Calculated properties

Task: estimate the PBEsol+DMFT at 600 K, paramagnetic result for monoclinic CrFe5O24P6 in C2/m (double counting: following, bands: pbesol, kelvin: 600).
Answer: paramagnetic bandgap Eg calculated with DMFT 2.13 eV, largest screened local moment along one axis from paramagnetic DMFT 4.76 Bohr magnetons and largest DMFT instantaneous local moment m_inst along the spin quantisation axis 4.78 Bohr magnetons

Q: What does r2SCAN+DMFT at 600 K, paramagnetic give for triclinic As2MgNiO6 in P1 (double counting: following, bands: r2scan, kelvin: 600)?
A: The paramagnetic bandgap Eg calculated with DMFT is 4.7 eV, the largest screened local moment along one axis from paramagnetic DMFT is 1.88 Bohr magnetons and the largest DMFT instantaneous local moment m_inst along the spin quantisation axis is 1.91 Bohr magnetons.